BaSrHfZrO6 (Pmmm) was studied in hybrid DFT (HSE06), where its theoretical lowest direct bandgap equals 4.977 eV.
Within RPBE, ZrMoC₂ (No. 166) (remark: doubtful: it includes the strain energy of another functional's geometry) is found to have a ΔH_f of -0.5 eV/atom.
Within RPBE, ordered Mg₀.₅Zn₀.₅O (No. 156) ((0001)-plane biaxial strain: +2.4%, cell clamped out of plane) (remark: without LO-TO splitting) is found to have a highest phonon wavenumber at q = 0 (without LO–TO splitting) of 480 1/cm.
Cs₂CuScCl₆ (No. 164) ((112̄0) in-plane biaxial strain of -0.5%) was studied in SevenNet-l3i5 (machine-learned potential), where its volume per atom equals 30 Å3/atom.
Within DFT (LDA), BiVS4 (P-6m2) is found to have a DOS within ~0.2 eV of E_F of 0.836 states/eV per atom and a maximum local spin moment of 0.000 Bohr magnetons.
ordered Cs₀.₅Li₁.₅S (No. 164) ((0001) in-plane biaxial strain of -1%) was studied in PET-OMAD-S (machine-learned potential), where its volume per atom equals 31 Å3/atom.
ZnSiN₂ (No. 156) ((0001) in-plane biaxial strain of +0.75%) was studied in DFT-PBE, where its strain energy equals 1.348 meV atom⁻¹ and its mean in-plane stress σ_∥ (positive = tensile) equals 2.779 GPa.
Within DFT (LDA), Ba₂SrSn₃O₉ (No. 164) is found to have a direction-averaged hole mass m_h (harmonic mean) of 0.989 m_e.